DFT results

| Compound | System | Method | Remark | Formation energy of the added O (relative to O2 at 0 K, uncorrected) [eV] |
|---|---|---|---|---|
| ferroelectric Pca2_1 Hf0.5Zr0.5O2(001) film sandwiched between Ti-terminated TiN(111) electrodes under short-circuit conditions | 8 cation planes thick, ordered alloy, rock-salt TiN strained to fit the film, abrupt single-domain model, polarization counted from cubic fluorite, polarized from bottom to top, with one added O atom between cation planes 2 and 3 from the bottom, one per 79 Å², neutral cell | LDA on r²SCAN+rVV10 geometries | not checked against measurements; the film became distorted at an interface | -3.23 |